Calculated properties

Q: What does GGA-PBEsol give for a fluorine-for-oxygen substitution (F(O)) (site 5 of 6) in TiHf₃Sr₄O₁₂ [P1̄, #2] (site fraction 1/24) (remark: doubtful: the moment doesn't fit the electron count, so bands are partly filled on this k-mesh)?
A: The calculated largest gap near EF is 3.005 eV and the calculated HOMO-LUMO energy gap ΔEHL is 0.000 eV.

Task: estimate the r²SCAN result for the half-Heusler BiAuCa (110) surface (9.7 Å thick film).
Answer: near-Fermi-level density of states (DOS, window half-width ≈ 0.2 eV) 0.105 states/eV per atom

Task: estimate the GGA-PBEsol result for a neutral vacancy on the antimony sublattice (V(Sb)) in a sheet of Cu₂Sb₂Se₅ (supercell of 36 atoms).
Answer: near-Fermi-level density of states (DOS, window half-width ≈ 0.4 eV) 0.432 states/eV per atom

Q: What does HSEsol give for the InCdSbSe (112̄0) surface [R3m, #160] (11.2 Å thick film)?
A: The calculated direct band gap is 1.396 eV.

Task: estimate the MS-B86bl result for the VNbTi₂O₈ (010) surface [Imm2, #44] (9.8 Å thick film).
Answer: work function φ 5.13 eV

Task: estimate the PET-OMat-S (machine-learned potential) result for the Pt₂La₃Si₄ (110) surface [C2/m, #12] (7.8 Å thick film).
Answer: γ_surf 1.13 J m⁻²

Task: estimate the rVV10 result for a neutral vacancy on the tellurium sublattice (V(Te)) in PtGeTe [Pca2₁, #29] (pure-element reservoirs, 24-atom supercell) (remark: doubtful: it includes the strain energy of another functional's geometry).
Answer: formation energy E_f 1.56 eV

Task: estimate the HSE result for the HgSb₂ (110) surface [I4₁/amd, #141] (8.2 Å thick film).
Answer: calculated direct band gap 0.886 eV

Q: What does HSE06+D3(BJ) give for a neutral vacancy on the platinum sublattice (V(Pt)) (next to 6 Se) in Pt₂Hf₂S₃Se₅ [P3m1, #156] (supercell of 48 atoms)?
A: The calculated largest gap near EF is 0.485 eV and the calculated HOMO-LUMO energy gap ΔEHL is 0.485 eV.

Task: estimate the LDA result for ruthenium monosulfide [P4/nmm, #129].
Answer: calculated band gap 0.00 eV

Task: estimate the r2SCAN+SOC result for the In₆Rh₄La (100) surface [I4̄2m, #121] (10.3 Å thick film) (remark: doubtful: it includes the strain energy of another functional's geometry).
Answer: γ_surf 1.40 J m⁻²

Task: estimate the MACE-MPA-0 (machine-learned potential) result for NiCo₃Mn₄ [Fmm2, #42].
Answer: G_VRH 91.97 GPa, E_Hill 203.9 GPa, highest Gamma-point phonon wavenumber of the calculated cell 250.3 1/cm, Poisson's ratio (Voigt–Reuss–Hill average) 0.108, longitudinal sound velocity vl (polycrystalline) 4.921 km/s and speed of sound (shear waves, polycrystal) 3.262 km/s

Task: estimate the r²SCAN result for the Ni₂Co₇ (101̄1) surface [P3̄1m, #162] (9.4 Å thick film).
Answer: γ_surf 2.66 J m⁻²

Task: estimate the HSE result for a neutral B-on-Al antisite in Ti3AlB4 [Pmmm] (32-atom cell, from the pure elements) (remark: doubtful: it includes the strain energy of another functional's geometry).
Answer: formation energy E_f 2.03 eV

Task: estimate the GGA-PBEsol result for the Rh₃V₂ (010) surface [Immm, #71] (7.1 Å thick film).
Answer: work function φ 4.71 eV

Task: estimate the r²SCAN result for a neutral vacancy on the aluminum sublattice (V(Al)) (site 2 of 3) in Al₄Pt₃MnY₂ [P4̄m2, #115] (supercell of 30 atoms).
Answer: average outward displacement of the defect's nearest neighbors -0.137 Å and maximum change in position of a host atom 0.143 Å